Crystal; Space group; Case; Functional; Result
germanium; -; substitutional Tc impurity, most stable configuration of each charge state; DD-r2SCAN; one third of the trace of the isotropic elastic dipole tensor, Tr(P)/3, in the -1 charge state with the Fermi energy at the valence-band edge (positive if the defect expands the lattice) -0.4 eV
ordered Hf0.5Zr0.5O2; Pc, no. 7; N substitutional on O complexed with a Ga substitutional on Hf, polar orthorhombic phase, Hf and Zr in alternate (001) planes, charge +3, spin 1/2, on the O site with 1 Hf and 2 Zr at a mean 2.11 Å, about C1 symmetry, nucleus: O with 1 Ga at 1.88 Å, 2 Zr at 2.17 to 2.27 Å and 1 Hf at 2.25 Å, 2.83 Å from the atom with the most spin; HSE06; "principal component of A(¹⁷O) with the smallest absolute value -0.23 MHz; ¹⁷O HFC principal value A_ii (second largest in magnitude) -0.38 MHz; largest-magnitude principal value of the ¹⁷O hyperfine tensor -6.75 MHz; core spin-polarisation contribution to A_iso(¹⁷O) 1.56 MHz"